First-principles data

r2SCAN predicts that CaCN$_2$ (calcium cyanamide) (#166) (at 20 GPa) has a relative volume change of -17.51 %.
PBEsol predicts that rhombohedral aluminium carbide (at 16 GPa) has a relative volume change of -7.920 %.
PBEsol gives GaBP$_2$ (#115) (at 4.5 GPa) a relative volume change of -3.504 %.
PBEsol gives MAX-phase Ti$_2$CGe (at 3 GPa) a relative volume change of -1.715 %.
PBEsol predicts that wurtzite zinc(II) oxide (at 12 GPa) has a relative volume change of -6.730 %.
PBEsol predicts that delta-Al3Ni2 (P-3m1) (at 6 GPa) has a relative volume change of -3.799 %.
PBEsol predicts that gamma titanium aluminide (at 2 GPa) has a relative volume change of -1.588 %.
PBEsol gives hcp rhenium (at 10 GPa) a relative volume change of -2.387 %.